{"formula": "monoclinic MgZnCdO3", "sg": "Cm", "xc": "r²SCAN", "remark": "doubtful: it includes the strain energy of another functional's geometry", "energy of mixing from MgZn2O3 and MgCd2O3 in the Cm structure [meV/atom]": 7.284}